Computed values

monoclinic HfZr2TiO8 [No. 8] (uniaxially strained by -3.6% along [100], zero transverse strain) was studied in PBEsol, where its elastic strain energy equals 12.23 meV atom⁻¹ and its stress along the uniaxial loading direction (positive for tension) equals -7.801 GPa.